Calculated properties

crystal	space group	functional	remark	total magnetic moment per atom [μB per atom]
tetragonal Ca4Ag4Al	#139	r²SCAN	-	0.00
TiTaAl6	P4/mmm	PBE	-	0.00
tetragonal ErBi2O4Cl	#123	PBE	4f moments left out	0.00
orthorhombic GeIrI	#29	PBE	-	0.00
monoclinic NaAuTe4	#14	r2SCAN+rVV10	-	0.00
monoclinic Mn(SO4)(OH)	#15	PBE+U	-	0.00
Mg2Ni3Be	R-3m	r²SCAN	-	0.00
rhombohedral NaBeAsO4	#166	r2SCAN+rVV10	-	0.00
tetragonal CaLa2P2	#139	r²SCAN	-	0.07
trigonal TlSbP2Se6	#163	r2SCAN+rVV10	-	0.00
cubic La2C3	#220	r²SCAN	-	0.00
rhombohedral Mn3PtBe	#160	r²SCAN	-	0.70
NiAl3	Cmcm	PBE	-	0.00
tetragonal NaLaCuTe4	#129	r²SCAN	-	0.00
Mg3BN3	R-3c	r²SCAN	-	0.00
cubic RuPt3	#221	PBE	-	0.00